DFT results

r2SCAN+rVV10 gives a free-standing (001) film of 6 cation layers cut from antipolar orthorhombic (Pbca) HfO2 (indexed on a 10.0 × 5.2 × 5.0 Å cell, bare, doped with 2 Y for Hf and 1 O vacancy per 52 Å² cell, dopants in the middle layers) (remark: not checked against measurements; the k-mesh can miss a band edge) an ionisation energy on the higher-vacuum-level side of 7.08 eV, a depth of the valence band maximum below the lower of the two surface vacuum levels of 5.89 eV, an electron affinity Eea of the termination with the higher vacuum energy of 3.40 eV, an electron affinity χ at the face with the lower vacuum level of 2.21 eV and a theoretical energy gap (counting any surface states) of 3.68 eV.
r²SCAN gives a Ga atom (bonded to 4 O; 3.06 Å from the defect) at an O vacancy holding one H (charge -1; as H on metal; the missing O was bonded to 1 In and 2 Ga; nearest metals Ga at 1.7 Å, In at 1.8 Å, Ga at 2.2 Å, Ga at 3.2 Å and Ga at 3.3 Å) in amorphous In-Ga oxide (In:Ga = 1:5) (remark: such values missed their lab check; a learned potential made the glass; metals trap two of the electrons, and in HSE06 such forms are almost never as stable as charge +1) a ⁷¹Ga C_Q of -8.3 MHz and a quadrupolar asymmetry parameter ηQ of 0.13.
DD-PBE0 on HSE06 geometries gives Mo at the Al position (Mo_Al) in corundum (Al2O3) (charge +2, spin 1/2, about C1 symmetry, nucleus: Al with 6 O at 1.84 to 1.96 Å, 3.32 Å from the atom with the most spin) an aluminum-27 nuclear quadrupole coupling eQV_zz/h of -1.76 MHz and an integrated spin magnetization in the atom's Voronoi volume of 0.005 electrons.
HSE gives Hg at the Si position (Hg_Si) in beta-Si3N4 in P63/m (charge 0, spin 1, about Cs symmetry, nucleus: N with 2 Si at 1.71 Å and 1 Hg at 2.16 Å, 3.15 Å from the atom with the most spin) an a_iso(¹⁴N) of 9.02 MHz, an axial part b of the ¹⁴N hyperfine interaction (A∥ = a_iso + 2b) of 14.1 MHz, a ¹⁴N NQCC of 4.24 MHz, an electric field gradient asymmetry parameter of 0.64, an integrated spin magnetization in the atom's Voronoi volume of 0.551 electrons and a s contribution to the site's PAW-sphere spin magnetisation of 0.014 electrons.
r2SCAN+rVV10 predicts that the band of the bend of SiH bonded to two Si and Sn (the lower in wavenumber of 2 such; one mode per cell) at the reacting site after the step H* + H* → H2(g) (at neighbouring atoms of two dimers in one row (Si-H and Sn-H)) on H-covered Si(001)-2×1 (2.4 nm² cell) (remark: not checked against measurements; the product may have lower forms) has an absolute IR intensity A per cell (E-field perpendicular to the surface) of 0.0 km/mol.
harmonic transition-state theory on RPBE//rev-vdW-DF2 gives the reaction IrCl(CO)3* → Ir(CO)3* + Cl* on Si-terminated IrSi(011) (axes b < a < c) precovered with 19.1 Ir per nm² (1.57 nm² cell) (remark: may be too fast, as any rise to the separated fragments isn't counted) a log10 of the reactive sticking coefficient at 300 °C of 0.0.
RPBE on rescaled r2SCAN geometries gives a freestanding nanowire (growth direction [100], diameter 2.04 nm) of MoSi2 in I4/mmm (78 atoms/cell, cell formula Mo26Si52) (remark: functionals differ widely on its moments; its moments gain little, and may vanish with more k-points) a density of states at the Fermi level of 0.432 states/(eV atom).
r²SCAN gives an interstitial cobalt impurity in amorphous hydrogenated silicon-rich nitride (SiN:H, 13% H) (for q = 0, averaged over cells with only the lowest-energy site of each counted) (remark: this method missed its lab check; the glass is a bond-switching model) a shortest Co–X distance (X = any atom) of 1.75 Å.
HISS predicts that a Ga vacancy near the interface of Al2O3 on As-terminated In0.5Ga0.5As(001) (8.3 Å into the In0.5Ga0.5As from interface 1, the upper As-terminated (001) face of In0.5Ga0.5As against Al2O3, at a site bonded to 4 As) (remark: one site in one model; one charge is only metastable; the defect moves or rebonds away from this site; not converged with the cell's size; the same calculation in HSE06 missed its lab check) has a Fermi level position above the In0.5Ga0.5As VBM where the stable charge state changes between +1 and 0 of 1.11 eV.
RPBE//rev-vdW-DF2 gives the splitting of surface-bound N2O into surface-bound NO and one nitrogen adatom on rhodium (111) precovered with methylcyclopentadienyl at an areal density of 1.9 nm⁻² (periodic surface cell of 1.57 square nanometres) (remark: not checked against measurements) a reaction energy for separately adsorbed reactants and products of -1.59 eV.
r2SCAN ΔSCF on r2SCAN+rVV10 geometries predicts that a Si atom (in H8NSi3; bonded to 3 H and N; Si-N 1.84 Å) of reacted trisilylamine (split into H8NSi3 (on Ga and O) and H (on Ga)) on clean (010) surface of β-Ga2O3 (θ = 0.73 nm⁻²) (remark: its lab check passed, but had no case like this; the surface is metastable, as it has a lower form; other products may be lower) has an EB(Si 2p3/2) (adsorbate-free surface E_vac = 0, calibrated to one experimental line) of 107.59 eV.
harmonic transition-state theory on optB88-vdW//rev-vdW-DF2 gives the reaction Ti(N(CH3)2)2Cl2* → Ti(N(CH3)2)2Cl* + Cl* on Al-terminated γ-TiAl(110) precovered with 7.3 Cl per nm² (periodic surface cell of 1.37 square nanometres) (remark: the same calculation in rev-vdW-DF2 missed its lab check on clean surfaces' barriers; the surface itself rearranges; the layer rearranges into a lower form than its reference; the layer has a lower arrangement that the search missed; the saddle has no imaginary mode on a rigid slab; counts from the reactant's rearranged layer; the top may be too high, as its layer is in a higher form than the reactant's; the search may have missed a lower arrangement of the layer; may include a further rebuilding of the surface; the layer is metastable; may be too fast, as any rise to the separated fragments isn't counted) a log10 of the rate constant of the forward reaction in s⁻¹ at 200 °C of -0.3, a log10 of the rate constant of the forward reaction in s⁻¹ at 300 °C of 1.0 and a log10 of the rate constant of the forward reaction in s⁻¹ at 400 °C of 2.0.
transition-state theory on HSE06-D3(BJ)//r2SCAN+rVV10 predicts that the ligand transfer F* + SOCl2 → Cl* + SOFCl, which hands Cl to a top Hf atom (originally bonded to 6 F) on glassy HfF4 (in-plane supercell area: 1.39 nm2) (remark: r2SCAN+rVV10 missed its lab check on barriers; a lower path may exist; one site of one small amorphous model; the barrier may be largely the molecule's release from another site; the products lie above the transition state) has a log10 of the rate per vacant site in s⁻¹ for barrier crossing from the gas phase, 1 Torr and 150 °C of -1.0, a log10 of the rate per vacant site in s⁻¹ for barrier crossing from the gas phase, 1 Torr and 250 °C of -0.8, a log10 of the rate per vacant site in s⁻¹ for barrier crossing from the gas phase, 1 Torr and 350 °C of -0.6, a log10 k (k in s⁻¹) at 150 °C, starting from the adsorbed state of 0.5, a log10 k (k in s⁻¹) at 250 °C, starting from the adsorbed state of 2.8 and a log10 k (k in s⁻¹) at 350 °C, starting from the adsorbed state of 4.3.
HISS gives a H–F defect pair (H_i–F_O) in HfZrO4 in Pc (O position, neighbour shell 1 Hf + 2 Zr averaging 2.11 Å, spin moment 1 μB at q = +1, 0 μB at q = 0, metastable at q = 0) (remark: one charge is never the lowest (negative U); from an extrapolated curve; such barriers missed their lab check, and real ones can be far lower) a classical electron trapping barrier from configuration-coordinate potential energy curves, defect charge +1 before capture of 0.19 eV and a Marcus activation energy for electron capture by the defect in charge state +1 of 0.14 eV.
r²SCAN predicts that an O atom (bonded to 2 In and 1 Ga; 2.78 Å from the defect) at an O vacancy holding one H (charge +1; as H on metal; the missing O was bonded to 1 In and 2 Ga; nearest metals Ga at 1.7 Å, Ga at 2.1 Å, In at 2.5 Å, Ga at 3.0 Å and Zn at 3.6 Å) in amorphous In-Ga-Zn oxide (In:Ga:Zn = 3:2:1) (remark: such values missed their lab check; a learned potential made the glass) has an electric quadrupole coupling constant C_Q of the O-17 nucleus of 5.55 MHz and a quadrupolar asymmetry parameter ηQ of 0.44.
harmonic transition-state theory on rev-vdW-DF2 gives the reaction TaH(Cp)* → TaH* + (Cp)* on N-terminated ε-TaN(10-11) (remark: this method missed its lab check on barriers; a much lower path may exist; only an estimate, as no saddle converged) a log10 of the rate constant of the forward reaction in s⁻¹ at 200 °C of -9.9, a log10 of the rate constant of the forward reaction in s⁻¹ at 300 °C of -5.9, a log10 of the rate constant of the forward reaction in s⁻¹ at 400 °C of -3.0 and a 300 °C reverse rate constant per site at unit coverages, log10(k/s⁻¹) of 3.7.